Within r²SCAN+rVV10, Gd2PdAuSe5 [P1] is found to have a calculated band-gap energy of 0.00 eV.
Cs2SrFeI5F [Cm] was studied in r²SCAN+U, where its net magnetic moment μ equals 0.00 μ_B/atom.
InAlS3 [P6_1] was studied in r2SCAN meta-GGA, where its bulk modulus K equals 32 GPa.
Within r²SCAN+U+rVV10, TiCO3 [C2/m] is found to have a net magnetic moment μ of 0.00 μ_B/atom.
Within HSE06 hybrid DFT, TaVO5 [P4/n] is found to have a calculated E_g (direct) of 3.44 eV.
Within derived from DFT (r²SCAN), TiGeF8 [R-3] (start: r²SCAN) is found to have a r2SCAN mean-field band gap underlying one-shot GW of 4.44 eV.
Within r²SCAN+U, Fe8Ti3O18 [C2/m] is found to have a V/N of 12.2 Å³ per atom.
A (010)-oriented surface of Ba2Si(BF4)2F6 [C2/m] was studied in r2SCAN meta-GGA, where its surface energy equals 0.26 J/m2.
Within r²SCAN+U, CaMnO(SeO3) [C2] is found to have a formation energy per atom of -2.02 eV per atom.
Within r²SCAN+U, iron trifluoride (FeF3) [P4_332] is found to have a net magnetic moment μ of 0.00 μ_B/atom.
InAlSnO4 [C2/m] was studied in r2SCAN meta-GGA, where its net magnetic moment μ equals 0.00 μ_B/atom.
TiCr2Ir3 [Cmmm] was studied in r2SCAN meta-GGA, where its largest local moment equals 2.67 μB, its magnetic polarization J equals 0.00 T, its abs(P(E_F)) equals 0.00 % and its FM stabilisation energy against the most favourable competing order equals -139 meV per magnetic atom.